We ran PBEsol on In2B3P5 in Imm2 and found that its Debye temperature from elastic constants is 472.8 K. When Mg5 S4 Te1 in No. 119 is calculated with LDA, the Debye temperature from elastic constants is 290.3 K. When Al1 B3 P3 Sb1 in No. 8 is calculated with SevenNet-l3i5 (machine-learned potential), the Debye temperature from elastic constants is 559.5 K. We ran PBEsol on Cd1 In4 P4 Se1 in No. 160 and found that its Debye temperature from elastic constants is 267.7 K. When Al3 Mo2 in No. 43 is calculated with PBEsol, the Debye temperature from elastic constants is 478.9 K. We ran HSE06 on In1 Mg2 Nb1 in No. 123 and found that its Debye temperature from elastic constants is 405.4 K. We ran PET-OMat-S (machine-learned potential) on CaAgIn2 in Cmcm and found that its Debye temperature from elastic constants is 198.0 K. When Pd1 Rh1 Sc2 in No. 123 is calculated with HSE06, the Debye temperature from elastic constants is 339.4 K. We ran PBEsol on C3 Hf2 N1 V2 in No. 47 and found that its Debye temperature from elastic constants is 652.7 K. We ran PBEsol on Mg4Cd3O7 in I4/mmm and found that its Debye temperature from elastic constants is 517.1 K. When Al1 Hf5 in No. 65 is calculated with HSE06, the Debye temperature from elastic constants is 266.7 K. When Mg2HfTaN4 in P2/m is calculated with PBEsol, the Debye temperature from elastic constants is 612.3 K. We ran r²SCAN on Cu1 Mo1 in No. 123 and found that its Debye temperature from elastic constants is 334.5 K. We ran PBEsol on B1 Na1 S4 Si1 in No. 82 and found that its Debye temperature from elastic constants is 345.4 K. When As4 Ga4 In1 P1 in No. 44 is calculated with PET-MAD-S 1.6 (machine-learned potential), the Debye temperature from elastic constants is 316.3 K. When O2 S1 Sc2 in No. 164 is calculated with PBEsol, the Debye temperature from elastic constants is 629.7 K. We ran PBEsol on Cd1 Li1 O2 Rb1 in No. 156 and found that its Debye temperature from elastic constants is 324.7 K. When KAgAcScSe4 in P2/m is calculated with MACE-MPA-0 (machine-learned potential), the Debye temperature from elastic constants is 186.8 K. We ran PBEsol on Ca2AuCu in Fm-3m and found that its Debye temperature from elastic constants is 222.0 K. We ran PET-MAD-S 1.6 (machine-learned potential) on Ag2 Br3 Cl1 Cs1 Tl1 in No. 1 and found that its Debye temperature from elastic constants is 100.1 K. We ran PBEsol on Ag2SbS3 in Imm2 and found that its Debye temperature from elastic constants is 173.2 K. When Pb2 Sn1 Sr1 Te4 in No. 123 is calculated with PBEsol, the Debye temperature from elastic constants is 190.0 K. When Bi2 Ga3 In1 P2 in No. 38 is calculated with HSE06, the Debye temperature from elastic constants is 249.8 K. We ran PET-OMat-S (machine-learned potential) on Al1 Ni3 Pt4 in No. 139 and found that its Debye temperature from elastic constants is 322.6 K.